compound, case, theory, remark, BE(F 1s) relative to E_vac of the surface prior to adsorption (single-line experimental calibration) [eV]
fluorinated m-HfO2(001) with 7.6 bridging F/nm², "F atom (in F5Mo; bonded to Mo; F-Mo 1.81 Å; one of 3 alike) of reacted MoF6 (split into F5Mo (on Hf and O) and F (on Hf)), surface coverage 0.95 nm⁻²", r2SCAN ΔSCF on r2SCAN+rVV10 geometries, "its lab check passed, but had no case like this; one of several forms of this termination; the surface is metastable, as it has a lower form; other products may be lower; less sure, as electrons probably drifted into a level that the hole pulls down", 691.64
clean AlN(10-10) surface, "F atom (bonded to Al of the surface; the higher in binding energy of 2 such) of reacted MoF6 (split into F4Mo (on Al and N) and 2 × F (on Al)), surface coverage 1.08 nm⁻²", HSE06 ΔSCF on r2SCAN+rVV10 geometries, "its lab check passed, but had no case like this; other products may be lower", 689.10
hydroxylated anatase TiO2(001) surface (4.7 terminal OH/nm²), "F atom (bonded to Hf, and to Ti of the surface; one of 3 alike) of intact adsorbed HfF4, surface coverage 0.78 nm⁻²", HSE06 ΔSCF on r2SCAN+rVV10 geometries, "its lab check passed, but had no case like this; the real surface's full reconstruction is left out", 690.43
clean (-111) face of ZrO2 in the monoclinic phase, "F atom (bonded to Si; F-Si 1.58 Å) of intact adsorbed SiF4, surface coverage 0.75 nm⁻²", HSE06 ΔSCF on r2SCAN+rVV10 geometries, "its lab check passed, but had no case like this; at best metastable, as a reacted form is lower", 691.37